- As2LaNi in P4/nmm, No. 129, +2% biaxial strain in the (001) plane: r2SCAN meta-GGA V/N 20.7 A^3/atom
- Ba2CuNi3P8 in P-4m2, -2.4% uniaxial strain along [110]: DFT (PBEsol) V/N 17.3 A^3/atom
- BCSc6 in P2/m, No. 10: r2SCAN meta-GGA V/N 20.6 A^3/atom
- KO3Ru in R-3, No. 148, +1.5% biaxial strain in the (0001) plane: r2SCAN meta-GGA V/N 14.7 A^3/atom
- AlHfPt2 in Fm-3m, No. 225: DFT (PBEsol) V/N 16.3 A^3/atom
- NbSn2Se2Te4 in P3m1: r2SCAN+rVV10 V/N 28.2 A^3/atom
- Cd2InO6Sb in R3, No. 146, +0.75% uniaxial strain along [0001]: r2SCAN meta-GGA V/N 12.6 A^3/atom
- Al3CoCu2Sc3 in P-62m, No. 189: r2SCAN meta-GGA V/N 16.2 A^3/atom
- Ag2Au2Ga in C2/c, No. 15: DFT (PBEsol) V/N 16.6 A^3/atom
- SSnSr3 in Pm-3m, No. 221: MS2 V/N 35.9 A^3/atom
- Ag2SSe2Sn in Cmc2_1, No. 36: PET-OMAD-S (machine-learned potential) V/N 25.7 A^3/atom
- Cd3In4 in R-3m, No. 166: PET-OMAD-S (machine-learned potential) (remark: doubtful: it relaxed to a cell whose proportions differ from the given one's by over 8%) V/N 24.0 A^3/atom